formula & symmetry & case & theory & remark & result & measured \\
\hline
In$_{2}$Ni$_{3}$Sn$_{2}$ & C2/m, No. 12 & - & DFT (PBE) & - & mean distance from the Ni site to its 6 nearest neighbours 2.670 Å & - \\
wurtzite gallium nitride & P6$_{3}$mc, No. 186 & [11$\bar{2}$0] axis strained by +1.5%, remaining dimensions unchanged & Tersoff (force field) & - & energy relative to the unstrained cell 2.712 meV/atom; uniaxial stress, positive in tension 5.082 GPa & - \\
AsPS3 & C2/m & - & optB88-vdW & - & volume 21 Å³ per atom & - \\
copper aluminum ditelluride (CuAlTe$_{2}$) & Amm2, No. 38 & - & rev-vdW-DF2 & - & formation energy -0.1 eV per atom & - \\
MgTiO3 & P4mm & - & GW (G0W0@LDA) & - & calculated smallest direct gap 5.363 eV & MgTiO3 (geikielite, R-3): band gap 3.7 eV \\
CdHgSSe & Pmm2, No. 25 & - & Stillinger-Weber (force field) & - & bulk modulus 58 GPa & - \\
In2Ga3AlSb6 & Cm & +3.6% shear strain between [010] and [100] & revPBE & - & calculated band gap 0.0 eV & - \\
Li$_{4}$Cr$_{3}$MnO$_{8}$ & P$\bar{1}$, No. 2 & - & PBE+U & - & lattice constant a 5.850 Å; lattice constant b 5.901 Å; lattice constant c 5.934 Å & - \\
sulfur (S) & P3$_{1}$21, No. 152 & - & HSE06@PBE & - & calculated band gap 3.6 eV & S (Fddd): band gap 2.5 eV \\
lanthanum copper oxyselenide (LaCuOSe) & P4/nmm, No. 129 & (110) biaxial strain, ε = -0.5% & DFT (PBEsol) & - & strain normal to the (110) plane 0.408 % & - \\
cubic double perovskite Sr2CdWO6 & - & - & DFT (PBE) & doubtful & hole mass (harmonic mean over directions) 0.633 m_e & - \\
Mo4HgPb & C2/m & at 6 GPa & DFT (PBEsol) & - & lattice constant a 9.854 Å; lattice constant b 3.295 Å; lattice constant c 6.554 Å; density 13.10 g/cm³; mean distance to the nearest neighbour 2.713 Å; shortest distance from Hg to its first shell of neighbours 2.870 Å & - \\
PtGeSTe & R3m, No. 160 & - & PET-OMat-S (machine-learned potential) & - & bulk modulus 70 GPa & - \\
WMo$_{3}$S$_{3}$Se$_{5}$ & P3m1, No. 156 & - & rev-vdW-DF2 & - & calculated band gap 0.3 eV & - \\
MnNi$_{3}$B$_{2}$C$_{2}$ & P$\bar{6}$m2, No. 187 & - & DFT-LDA & - & volume 8 Å³ per atom & - \\
elpasolite Cs2LiYCl6 & Fm-3m & - & DFT (PBEsol) & - & static dielectric constant 10 & - \\
Li$_{2}$Br$_{3}$ & R$\bar{3}$c, No. 167 & P = 2 GPa & DFT (PBEsol) & - & lattice constant a 6.680 Å; lattice constant c 16.25 Å; density 4.023 g/cm³; mean distance to the nearest neighbour 2.538 Å; shortest distance from Br to its first shell of neighbours 2.538 Å; longest distance from Br to its first shell of neighbours 2.669 Å & - \\
chalcopyrite copper gallium telluride & - & (001) biaxial strain, ε = -0.8% & DFT (PBE) & - & lowest optical phonon at the zone centre (negative if imaginary) 55.75 cm⁻¹ & - \\
MgZnO$_{2}$ & Pmmn, No. 59 & (010) biaxial strain, ε = -1% & DFT (PBEsol) & - & lowest optical phonon at the zone centre (negative if imaginary) 138.1 cm⁻¹; mean electronic relative permittivity 4.065 & - \\
GeSi3C3Sn & P3m1 & at 6 GPa & r2SCAN+rVV10 & - & volume 13 Å³ per atom & - \\
Hf$_{2}$N$_{2}$S & P$\bar{3}$m1, No. 164 & - & DFT (PBEsol) & - & energy relative to the P63/mmc structure 17.69 meV/atom & - \\
Na$_{3}$CoNi$_{4}$O$_{8}$ & C2/m, No. 12 & - & DFT (r2SCAN) & - & net magnetic moment 0.1 μB per atom & - \\
W$_{2}$VSi$_{6}$ & Fmmm, No. 69 & - & DFT (PBE) & - & calculated band gap 0.0 eV & - \\
Ti$_{3}$SiO$_{4}$ & Imm2, No. 44 & - & DFT (PBEsol) & - & density of states within about 0.2 eV of the Fermi level 0.364 states/eV per atom & - \\